| Formula | Symmetry | System | Functional | Result |
|---|---|---|---|---|
| ZrTiCu | P4/nmm | Hf<sub>Ti</sub>, 1-in-8 replacement | DFT-PBEsol | near-Fermi-level density of states (DOS, window half-width ≈ 0.4 eV) 0.771 states/eV per atom |
| Zn<sub>25</sub>Cd<sub>2</sub> | C2/m | near pair | DFT-HSE06 | near-Fermi-level density of states (DOS, window half-width ≈ 0.4 eV) 0.176 states/eV per atom |
| ZrMn6GaGe5 | P-6m2 | Al substituting for Ge (site 4 of 4), 1 in 15 | r2SCAN+rVV10 | near-Fermi-level density of states (DOS, window half-width ≈ 0.4 eV) 0.462 states/eV per atom; spin polarization near the Fermi level -19.51 %; net μ<sub>spin</sub> per cell 38.78 μB; maximum site-projected spin moment 2.523 μB |
| MnFe2Ni5 | C2/m | Co substituting for Mn, 1 in 4 | DFT-PBEsol | near-Fermi-level density of states (DOS, window half-width ≈ 0.4 eV) 1.025 states/eV per atom; spin polarization near the Fermi level -27.84 %; net μ<sub>spin</sub> per cell 44.33 μB; maximum site-projected spin moment 2.904 μB |